Computed values

Task: estimate the r2SCAN result for an O atom (bonded to 1 In, 1 Ga and 2 Zn; 2.50 Å from the defect) at an O vacancy holding one H (charge +1; as H on metal; the missing O was bonded to 3 In and 1 Zn; nearest metals Zn at 2.1 Å, In at 2.1 Å, In at 2.6 Å, In at 2.8 Å and Ga at 3.0 Å) in non-crystalline InGaZnO₄ (remark: such values missed their lab check; a learned potential made the glass; the structure isn't a minimum in HSE06; the sign means little, as η is near 1).
Answer: oxygen-17 quadrupolar coupling C_Q 2.71 MHz and quadrupolar asymmetry parameter ηQ 0.99